Within r2SCAN, the (10-10) surface of Ti6Bi2P (P-62m) (12.5 Å film) is found to have an electronic density of states near the Fermi level (within about 0.2 eV) of 0.827 states/eV per atom.

a (101)-oriented tetragonal Sc3PdAg2 surface (P4/mmm) (slab thickness = 9.5 Å) was studied in HISS, where its electronic density of states near the Fermi level (within about 0.2 eV) equals 0.593 states/eV per atom.

Within r2SCAN+SOC, a (110)-oriented tetragonal Mg2Rh3In surface (P4/mmm) (slab thickness = 6.6 Å) is found to have an electronic density of states near the Fermi level (within about 0.2 eV) of 0.661 states/eV per atom.

cubic IrRhAl2 (Fm-3m) was studied in r2SCAN+SOC, where its electronic density of states near the Fermi level (within about 0.2 eV) equals 0.310 states/eV per atom and its average Fermi velocity equals 4.345 10⁵ m/s.

Within r2SCAN, a (101)-oriented tetragonal PdIn4 surface (P4/nbm) (slab thickness = 6.4 Å) is found to have an electronic density of states near the Fermi level (within about 0.2 eV) of 0.438 states/eV per atom.

Within r2SCAN, a (10-10)-oriented rhombohedral PtAl4Si surface (R-3m) (slab thickness = 6.1 Å) is found to have an electronic density of states near the Fermi level (within about 0.2 eV) of 0.327 states/eV per atom.

The (001) surface of Sc3Se (Cmcm) (12.7 Å film) was studied in LDA, where its electronic density of states near the Fermi level (within about 0.2 eV) equals 1.239 states/eV per atom.

Within rev-vdW-DF2, Zr2Co2Sn (Cmmm) is found to have an electronic density of states near the Fermi level (within about 0.2 eV) of 0.834 states/eV per atom.

a (10-10)-oriented rhombohedral Sc4AgCu2Ga surface (R-3m) (slab thickness = 4.0 Å) was studied in r2SCAN+D3(BJ), where its electronic density of states near the Fermi level (within about 0.2 eV) equals 1.075 states/eV per atom.

orthorhombic Y3GeTe2 (Immm) was studied in HISS, where its electronic density of states near the Fermi level (within about 0.2 eV) equals 0.273 states/eV per atom.

Within HSE06, rhombohedral CrIr2Pd (R-3m) is found to have an electronic density of states near the Fermi level (within about 0.2 eV) of 0.635 states/eV per atom and an average Fermi velocity of 6.321 10⁵ m/s.

The (100) surface of MgCoB (P4/nmm) (10.5 Å film) was studied in HSE06, where its electronic density of states near the Fermi level (within about 0.2 eV) equals 0.166 states/eV per atom.